Computed values

Within MACE-MPA-0 (machine-learned potential), O₃ScTi (R3̄c) is found to have an energy of formation of -3.16 eV/atom.
HfNbSe₈Zr₂ (R3m) (under 4 GPa pressure) was studied in DFT-PBEsol, where its density of states within about 0.4 eV of the Fermi level equals 0.423 states/eV per atom.
Within PBE0, AlIn₃N₆Sc₂ (P31m) is found to have a computed smallest direct gap of 3.397 eV.
Within PBE+U, AgBMnO₃ (C2/c) is found to have a net moment of 0.00 μB/atom.
ordered CdTe₀.₅Se₀.₅ (Cm) (uniaxial [010] strain of +3%) was studied in PET-MAD-S 1.6 (machine-learned potential), where its energy relative to the unstrained cell equals 3.220 meV/atom and its uniaxial stress, positive in tension equals 1.099 GPa.
OSSr₂ (P4/mmm) (at the lattice parameters of Ba₂SO) was studied in DFT-r2SCAN, where its mean distance to the nearest neighbour equals 3.034 Å and its mean distance from the Sr site to its 6 nearest neighbours equals 3.035 Å.
Within EAM (force field), AlCu₃Ni₂ (Pm) is found to have a volume of 12.3 Å³/atom.
Within PBE+U, Ca₄Cr₂O₇ (Cmce) is found to have a net moment of 0.00 μB/atom.
Within DFT-PBEsol, BiHfKO₆Ti (F4̄3m) (remark: doubtful) is found to have a hole mass (harmonic mean over directions) of 1.470 m_e.
ordered Ti₀.₅Zr₀.₅S₂ (P3m1) (uniaxial [112̄0] strain of -0.75%) was studied in PBE+D3(BJ) (remark: doubtful: the gap is so narrow that the bands may be inverted), where its hole mass (harmonic mean over directions) equals 0.559 m_e.
Within DFT (LDA), RbCdBr3 (Pm-3m) is found to have a shear modulus (Hill average) of 14.19 GPa, a Young's modulus (Hill average) of 37.24 GPa, an elastic constant C11 of 63.46 GPa, an elastic constant C12 of 17.83 GPa and an elastic constant C44 of 10.23 GPa.
zinc blende Si₀.₅Ge₀.₅ (+3.6% biaxial strain parallel to (110), zero out-of-plane strain) was studied in PET-MAD-S 1.6 (machine-learned potential), where its lowest optical phonon at the zone centre (negative if imaginary) equals 374.7 cm⁻¹.
As₂NiSe₆ (P3̄1m) was studied in AM05, where its computed band gap equals 0.00 eV.
A sheet of Mo4Se7S (+1% biaxial strain in its plane) was studied in PW91, where its mean electron mass equals 0.53 m_e.
Within DFT-PBE, β-Sn3N4 (P63/m) is found to have a density of 5.698 g/cm³, a mean distance to the nearest neighbour of 2.051 Å, a lattice constant a of 8.939 Å, a lattice constant c of 3.472 Å and a mean distance from the Sn site to its 4 nearest neighbours of 2.060 Å. In experiments on Sn3N4 (γ, spinel, Fd-3m), the density is 7.42 g/cm³.
HfN₂V (P4/mmm) (AFM stacking of FM (001) layers) was studied in DFT-PBEsol (remark: doubtful), where its largest spin moment on one atom equals 0.920 μB.